GaIn4NAs4 (#82) by PET-OMat-S (machine-learned potential) => lowest ω_opt(Γ) (< 0 if imaginary) 58.52 cm-1
CuSbSF2 (#63) by GGA-PBEsol => direction-averaged hole mass mh (harmonic mean) 2.458 m0, highest Γ-point phonon frequency of the simulation cell 459.2 cm-1
Zn2Hg2SeTe3 (#115), substitutional Cl impurity at the Te site (next to 2 Hg and 2 Zn), 1 in 12 by HSE => calculated largest eigenvalue gap in the neighborhood of the Fermi level 0.552 eV, calculated ε(lowest unoccupied) − ε(highest occupied) 0.000 eV
copper indium telluride (CuInTe2) (#122), substitutional Al impurity at the In site, 1 in 8 by HSE => substitutional energy -0.3 eV
Al4YMg, (100) thin film, about 9 Å thick ({11-20} on the underlying hexagonal axes), with Zn for the outermost Mg by HSE => E_vac − EF 4.1 eV
TaPt3TeSe7 (#6), two-dimensional crystal, 2 layers by rVV10 => energy of cleavage 0.5 J/m^2
YSO (#64), (110) slab, 7.7 Å film by SCAN+rVV10 => electron affinity 2.3 eV
Bi4PdRh (#123) by GGA-PBEsol => single-crystal elastic constant C33 143.8 GPa, single-crystal elastic constant C44 19.86 GPa, Poisson's ratio (Voigt–Reuss–Hill average) 0.367, polycrystalline P-wave velocity 3.331 km/s, vt (polycrystal) 1.528 km/s, elastic-constant Debye temperature TD 175.4 K
RuFeSc10 (#2) by HISS => calculated energy gap 0.0 eV
NiPdPt2Fe2 (#8), (010) slab, 3.8 Å film by GGA-PBEsol => magnetic moment 1.4 μB/atom
Rb2HOCl (#11), (100) slab, 12.5 Å film by SevenNet-0+D3(BJ) (machine-learned potential) => E_surf 0.3 J/m^2
CuAgLi4 (#38) by GGA-PBEsol (remark: doubtful: the cell and its end members may not have kept one structure) => enthalpy of mixing ΔH_mix from the Amm2 end members Ag5Cu and Li5Cu -98.01 meV/atom
PdMnO4 (#12), two-dimensional crystal, 2 layers by rVV10 (remark: not the ground state) => electron affinity 7.0 eV
InRu2Ta (#123) by r²SCAN+rVV10 => enthalpy of formation -0.4 eV/atom
Al2Ga2NP3 (#8), (010) slab, 5.5 Å film by WC => calculated lowest direct band-gap energy E_dir 0.601 eV
NiZr2P2 (#194) by DFT-LDA => density of states N(E) averaged over approximately EF ± 0.2 eV 0.189 states/eV per atom
PdHf (#63), substitutional Zn impurity at the Pd site, 1 in 12 by BEEF-vdW => density of states N(E) averaged over approximately EF ± 0.4 eV 0.824 states/eV per atom
Ir3Se2Te4 (#12) by r²SCAN => density of states N(E) averaged over approximately EF ± 0.2 eV 0.176 states/eV per atom
Ga6Ag5Mg (#12) by r²SCAN => unit-cell parameter a 9.110 Å, cell parameter along the b axis 8.899 Å, c lattice constant 5.198 Å
As2SSe2 (#12), substitutional Te impurity at the Se site (3-fold site), 1 in 12 by r²SCAN+D3(BJ)-ATM => substitutional energy 0.3 eV
SrGe2O5 (#15), substitutional Rb impurity at the Sr site, 1 in 4 by AM05 => total spin moment per cell 0.990 μB, highest spin magnetic moment among all atomic sites 0.479 μB
Sr2YSbO6 (P21/c), (010) surface, 11.7 Å film by SG4 => valence band maximum below the vacuum level 5.5 eV
ZnGeSbAs (#24) by r²SCANh => enthalpy of mixing ΔH_mix from the I-42d end members ZnGeAs2 and ZnGeSb2 33.81 meV/atom
TlPbRbBr6 (#149), (11-20) slab, 3.8 Å film by GGA-PBEsol => electron affinity 4.5 eV